{"compound": "a free-standing (-111) film of 6 cation layers cut from monoclinic (P21/c) HfO2", "system": "bare, doped with 2 Al for Hf and 1 O vacancy per 44 Å² cell, dopants in the middle layers", "method": "LDA on r2SCAN+rVV10 geometries", "remark": "not checked against measurements", "solution energy relative to corundum and monoclinic HfO₂ [eV per Al]": 1.601, "magnitude of the change in the vacuum-level step ΔE_vac due to doping [eV]": 0.06}
{"compound": "free-standing (101) slab of tetragonal (P42/nmc) ZrO₂ with 6 cation layers", "system": "indexed on a 3.6 × 3.6 × 5.2 Å cell, bare, doped with 2 Al for Zr and 1 O vacancy per 45 Å² cell, dopants in the second cation layer", "method": "PBEsol on r2SCAN+rVV10 geometries", "remark": "not checked against measurements", "solution energy relative to corundum and monoclinic ZrO₂ [eV per Al]": 0.638, "change in vacuum-level offset upon doping (face nearer the dopants minus far face) [eV]": -0.71}